First-principles data

According to RPBE, Co diffusion along the Σ7 (21-30)[0001] symmetric tilt grain boundary in hcp Ru (remark: the same calculation in r2SCAN missed its lab check; may depend on the cell's width) has an E_m of the Co interstitial/interstitialcy along [0001] of 1.43 eV and an E_m of the Co interstitial/interstitialcy along [45̄10] of 3.35 eV.
At the RPBE level, grain boundary diffusion of Co along the Σ5 (310)[001] symmetric tilt grain boundary in fcc Ir (remark: the same calculation in r2SCAN missed its lab check) shows an E_m of the Co interstitial/interstitialcy along [001] of 1.22 eV and an E_m of the Co interstitial/interstitialcy along [13̄0] of 1.53 eV.